Computed values

IrRh2Co3 (space group Cm) was studied in DFT-PBEsol, where its lattice parameter a equals 9.394 angstrom, its length of lattice vector b equals 2.628 angstrom, its length of lattice vector c equals 6.130 angstrom, its crystal density equals 13.05 g/cc, its average distance from each atom to its closest neighbor equals 2.524 angstrom and its angle between the a and c axes of the conventional cell equals 104.9 deg.
PtNiSi (space group F-43m) was studied in DFT (LDA), where its DOS near EF (about ±0.2 eV) equals 0.624 states/eV per atom and its avg. Fermi velocity vF equals 6.515 10⁵ m/s.
Within BLYP, Zn2PCl (space group P-4m2) (on the lattice of Ni2PCl) is found to have a DOS near EF (about ±0.2 eV) of 0.353 states/eV per atom.
Within DFT-PBEsol, Pb2SnTiO6 (space group I4mm) is found to have a hole effective mass mh* harmonically averaged over directions of 0.613 m_e.
Within EAM (force field), AgCu2Al (space group R3m) (at 1.5 GPa) is found to have a mean atomic volume of 14 Å³/atom.
W2Mo2S7Se (space group Pm) (-1% biaxial strain in the (001) plane) was studied in MACE-MPA-0+D3(BJ) (machine-learned potential), where its mean atomic volume equals 18 Å³/atom.
SnGeO4 (space group P-421m) (+1.12% shear strain between [100] and [001]) was studied in PET-OMat-S (machine-learned potential), where its strain energy equals 0.430 meV atom⁻¹ and its shear stress equals 1.101 GPa.
α-KHF2 (space group I4/mcm) (-0.75% uniaxial strain along [100]) was studied in SCAN, where its computed band gap equals 7.6 eV.
Within PET-OMat-S (machine-learned potential), a 2D form of BiSBr (-0.75% biaxial strain in its plane) is found to have a strain energy of 0.818 meV atom⁻¹ and a mean normal membrane stress (tension positive) of -0.460 N/m.
Within DFT-PBE, TiWO5 (space group I4mm) is found to have a mean atomic volume of 18 Å³/atom.
Within WC, a 2D form of BiSbTe3 is found to have a hole effective mass mh* harmonically averaged over directions of 0.572 m_e.
TaCuS2 (space group P63mc) (+3% biaxial strain in the (0001) plane) was studied in DFT-PBE, where its mean atomic volume equals 17 Å³/atom.